| crystal | theory | remark | result |
|---|---|---|---|
| Sr3SnO(110) grown on copper(110), lattice match 2 | r²SCAN+rVV10 | - | work of separation 1.29 J/m²; shortest distance across 2.90 Å; contact potential -2.66 eV |
| rhenium(10-10) grown on Sr3Ti2O7(001) | r²SCAN+rVV10 | this method failed a lab check: work of separation | work of separation 1.42 J/m² |
| Pm-3m Ni3Si(110) on Pm-3m KZnF3(110) | r²SCAN+rVV10 | this method failed a lab check: work of separation | work of separation 1.08 J/m² |
| gold(111) grown on SrAs(10-10) | r²SCAN+rVV10 | this method failed a lab check: work of separation | work of separation 1.61 J/m² |